Computed values

With DFT (r2SCAN), we obtain for an O atom (bonded to 2 Ga and 1 Zn; 2.88 Å from the defect) at an O vacancy (charge 0; the missing O was bonded to 1 Ga and 2 Zn; nearest metals Ga at 1.5 Å, Zn at 1.7 Å, Zn at 2.2 Å, Zn at 3.1 Å and Zn at 3.2 Å) in a-In–Ga–Zn–O with cation ratio In:Ga:Zn = 1:1:4 (remark: not checked against measurements; a learned potential made the glass; with the core hole its sign may differ) a ΔEB(O 1s, initial state) with respect to the pristine-film O average of 0.04 eV and an O 1s BE shift (initial state only, same atom, defective minus pristine) of -0.23 eV.
Calculations on an O atom (bonded to 1 Ga and 2 Zn; 2.96 Å from the defect) at an O vacancy (charge +2; the missing O was bonded to 1 In, 1 Ga and 2 Zn; nearest metals Ga at 2.2 Å, Zn at 2.2 Å, Zn at 2.3 Å, In at 2.5 Å and Zn at 2.9 Å) in a-In–Ga–Zn–O with cation ratio In:Ga:Zn = 1:3:6 with DFT (r2SCAN) (remark: not checked against measurements; a learned potential made the glass; without the cell's charged background, about 0.2 eV higher per unit of positive charge; with the core hole its sign may differ) yield a ΔEB(O 1s, initial state) with respect to the pristine-film O average of -0.53 eV and an O 1s BE shift (initial state only, same atom, defective minus pristine) of 0.29 eV.
With DFT (r2SCAN), we obtain for an O atom (bonded to 2 In, 1 Ga and 1 Zn; 3.11 Å from the defect) at an O vacancy (charge +2; the missing O was bonded to 2 In and 1 Ga; nearest metals In at 2.0 Å, Ga at 2.1 Å, In at 2.7 Å, Zn at 3.1 Å and Ga at 3.1 Å) in amorphous In-Ga-Zn oxide (In:Ga:Zn = 4:1:1) (remark: not checked against measurements; a learned potential made the glass; without the cell's charged background, about 0.2 eV higher per unit of positive charge; with the core hole its sign may differ) a ΔEB(O 1s, initial state) with respect to the pristine-film O average of 0.59 eV and an O 1s BE shift (initial state only, same atom, defective minus pristine) of 0.09 eV.
Calculations on an O atom (bonded to 2 In and 2 Ga; 3.62 Å from the defect) at an O vacancy holding one H (charge -1; as H on metal; the missing O was bonded to 3 In and 1 Ga; nearest metals In at 1.6 Å, Ga at 1.7 Å, In at 2.4 Å, In at 2.4 Å and Ga at 3.6 Å) in indium gallium oxide (amorphous, 1 In per 1 Ga) with DFT (r2SCAN) (remark: not checked against measurements; a learned potential made the glass; metals trap two of the electrons, and in HSE06 such forms are almost never as stable as charge +1; without the cell's charged background, about 0.2 eV higher per unit of positive charge; with the core hole its sign may differ) yield a ΔEB(O 1s, initial state) with respect to the pristine-film O average of 0.34 eV and an O 1s BE shift (initial state only, same atom, defective minus pristine) of 0.15 eV.
With DFT (r2SCAN), we obtain for an O atom (bonded to 3 Ga and 1 Zn; 3.44 Å from the defect) at an O vacancy (charge 0; the missing O was bonded to 1 Ga and 3 Zn; nearest metals Zn at 1.5 Å, Zn at 1.6 Å, Zn at 1.9 Å, Ga at 1.9 Å and Zn at 3.7 Å) in amorphous Ga-Zn oxide (Ga:Zn = 1:1) (remark: not checked against measurements; a learned potential made the glass; with the core hole its sign may differ) a ΔEB(O 1s, initial state) with respect to the pristine-film O average of -0.11 eV and an O 1s BE shift (initial state only, same atom, defective minus pristine) of 0.04 eV.
Calculations on an O atom (bonded to 1 In and 2 Ga; 3.38 Å from the defect) at an O vacancy with one H 2.1 Å away (charge -1; as H on metal; the missing O was bonded to 1 Ga and 3 Zn; the metals nearest to the vacant site are Ga at 1.7 Å, Zn at 1.8 Å, Zn at 2.0 Å, Zn at 2.6 Å and Zn at 2.7 Å) in amorphous InGaZnO4 (cooled at 270 K/ps) with DFT (r2SCAN) (remark: not checked against measurements; a learned potential made the glass; it may ionize in a larger cell; metals trap two of the electrons, and in HSE06 such forms are almost never as stable as charge +1; includes a lasting rearrangement of the glass; without the cell's charged background, about 0.2 eV higher per unit of positive charge; with the core hole its sign may differ) yield a ΔEB(O 1s, initial state) with respect to the pristine-film O average of -0.15 eV and an O 1s BE shift (initial state only, same atom, defective minus pristine) of -0.13 eV.
With DFT (r2SCAN), we obtain for an O atom (bonded to 2 Ga and 1 Zn; 3.74 Å from the defect) at interstitial H (charge -1; as a hydroxyl; nearest metals Ga at 2.4 Å, Ga at 2.4 Å, Ga at 2.6 Å, Ga at 2.9 Å and Ga at 3.0 Å) in amorphous Ga-Zn oxide (Ga:Zn = 2:1) (remark: not checked against measurements; a learned potential made the glass; metals trap two of the electrons; includes a lasting rearrangement of the glass; without the cell's charged background, about 0.2 eV higher per unit of positive charge; with the core hole its sign may differ) a ΔEB(O 1s, initial state) with respect to the pristine-film O average of 0.25 eV and an O 1s BE shift (initial state only, same atom, defective minus pristine) of -0.23 eV.
Calculations on an O atom (bonded to 3 In and 1 Zn; 3.78 Å from the defect) at interstitial H (charge -1; as H on metal; nearest metals In at 1.8 Å, In at 1.8 Å, In at 3.2 Å, In at 3.5 Å and In at 3.6 Å) in indium zinc oxide (amorphous, 2 In per 1 Zn) with DFT (r2SCAN) (remark: not checked against measurements; a learned potential made the glass; usually not the lowest form at this charge; includes a lasting rearrangement of the glass; without the cell's charged background, about 0.2 eV higher per unit of positive charge; with the core hole its sign may differ) yield a ΔEB(O 1s, initial state) with respect to the pristine-film O average of -0.26 eV and an O 1s BE shift (initial state only, same atom, defective minus pristine) of 0.11 eV.
With DFT (r2SCAN), we obtain for an O atom (bonded to 2 Ga and 2 Zn; 3.12 Å from the defect) at interstitial H (charge -1; as a hydroxyl; nearest metals Ga at 2.4 Å, Ga at 2.6 Å, Zn at 2.7 Å, Ga at 3.0 Å and Ga at 3.2 Å) in gallium zinc oxide (amorphous, 5 Ga per 1 Zn) (remark: not checked against measurements; a learned potential made the glass; metals trap two of the electrons; includes a lasting rearrangement of the glass; without the cell's charged background, about 0.2 eV higher per unit of positive charge; with the core hole its sign may differ) a ΔEB(O 1s, initial state) with respect to the pristine-film O average of -0.09 eV and an O 1s BE shift (initial state only, same atom, defective minus pristine) of 0.04 eV.
Calculations on an O atom (bonded to 1 In and 3 Zn; 3.16 Å from the defect) at an O vacancy (charge 0; the missing O was bonded to 1 In and 3 Zn; nearest metals Zn at 1.6 Å, Zn at 1.8 Å, Zn at 1.8 Å, In at 2.6 Å and Zn at 3.1 Å) in indium zinc oxide (amorphous, 1 In per 3 Zn) with DFT (r2SCAN) (remark: not checked against measurements; a learned potential made the glass; with the core hole its sign may differ) yield a ΔEB(O 1s, initial state) with respect to the pristine-film O average of -0.21 eV and an O 1s BE shift (initial state only, same atom, defective minus pristine) of 0.11 eV.
Calculations on an O atom (bonded to 1 Ga and 3 Zn; 3.94 Å from the defect) at interstitial H (charge -1; as a hydroxyl; nearest metals Zn at 2.3 Å, Zn at 2.3 Å, Ga at 2.4 Å, Zn at 2.4 Å and Zn at 2.6 Å) in gallium zinc oxide (amorphous, 1 Ga per 5 Zn) with DFT (r2SCAN) (remark: not checked against measurements; a learned potential made the glass; it may ionize in a larger cell; metals trap two of the electrons, and in HSE06 such forms are almost never as stable as charge +1; without the cell's charged background, about 0.2 eV higher per unit of positive charge; with the core hole its sign may differ) yield a ΔEB(O 1s, initial state) with respect to the pristine-film O average of -0.16 eV and an O 1s BE shift (initial state only, same atom, defective minus pristine) of -0.02 eV.
Calculations on an O atom (bonded to 1 In and 2 Ga; 3.88 Å from the defect) at interstitial H (charge -1; as a hydroxyl; nearest metals Ga at 2.3 Å, Ga at 2.4 Å, Ga at 2.6 Å, Ga at 2.7 Å and Ga at 2.8 Å) in amorphous In-Ga-Zn oxide (In:Ga:Zn = 1:4:1) with DFT (r2SCAN) (remark: not checked against measurements; a learned potential made the glass; metals trap two of the electrons, and in HSE06 such forms are almost never as stable as charge +1; includes a lasting rearrangement of the glass; without the cell's charged background, about 0.2 eV higher per unit of positive charge; with the core hole its sign may differ) yield a ΔEB(O 1s, initial state) with respect to the pristine-film O average of -0.36 eV and an O 1s BE shift (initial state only, same atom, defective minus pristine) of -0.43 eV.
Calculations on an O atom (neighbours Ga at 1.85 Å (which has 4 O), Ga at 1.86 Å (4 O), In at 2.18 Å (6 O)) in amorphous In-Ga oxide (In:Ga = 1:5) (defect-free, quenched sample 6) with DFT (r2SCAN) (remark: not checked against measurements; a learned potential made the glass) yield a ΔEB(O 1s, initial state) with respect to the pristine-film O average of -0.31 eV.
Calculations on an O atom (bonded to 3 In and 1 Zn; 2.96 Å from the defect) (the lower in shift of 2 such) at an O vacancy with one H 3.8 Å away (charge -1; as H on metal; the missing O was bonded to 1 Ga and 2 Zn; the metals nearest to the vacant site are In at 1.6 Å, In at 1.8 Å, Zn at 1.9 Å, Zn at 3.5 Å and In at 3.6 Å) in a-In–Ga–Zn–O with cation ratio In:Ga:Zn = 5:1:3 with DFT (r2SCAN) (remark: not checked against measurements; a learned potential made the glass; it may ionize in a larger cell; metals trap two of the electrons, and in HSE06 such forms are almost never as stable as charge +1; without the cell's charged background, about 0.2 eV higher per unit of positive charge; with the core hole its sign may differ) yield a ΔEB(O 1s, initial state) with respect to the pristine-film O average of -0.08 eV and an O 1s BE shift (initial state only, same atom, defective minus pristine) of -0.09 eV.
Calculations on an O atom (bonded to 3 In; 3.08 Å from the defect) at an O vacancy with one H 2.1 Å away (charge -1; as H on metal; the missing O was bonded to 3 In; the metals nearest to the vacant site are In at 1.7 Å, In at 1.8 Å, In at 2.2 Å, In at 3.6 Å and In at 3.9 Å) in amorphous In-Zn oxide (In:Zn = 5:1) with DFT (r2SCAN) (remark: not checked against measurements; a learned potential made the glass; the structure isn't a minimum in HSE06; metals trap two of the electrons, and in HSE06 such forms are almost never as stable as charge +1; without the cell's charged background, about 0.2 eV higher per unit of positive charge; with the core hole its sign may differ) yield a ΔEB(O 1s, initial state) with respect to the pristine-film O average of -0.22 eV and an O 1s BE shift (initial state only, same atom, defective minus pristine) of 0.27 eV.
With DFT (r2SCAN), we obtain for an O atom (bonded to 3 In and 1 Zn; 2.93 Å from the defect) at interstitial H (charge +1; as a hydroxyl; nearest metals Zn at 2.3 Å, Zn at 2.4 Å, In at 2.5 Å, Zn at 2.5 Å and Zn at 2.6 Å) in indium zinc oxide (amorphous, 1 In per 2 Zn) (remark: not checked against measurements; a learned potential made the glass; without the cell's charged background, about 0.2 eV higher per unit of positive charge; with the core hole its sign may differ) a ΔEB(O 1s, initial state) with respect to the pristine-film O average of -0.03 eV and an O 1s BE shift (initial state only, same atom, defective minus pristine) of 0.14 eV.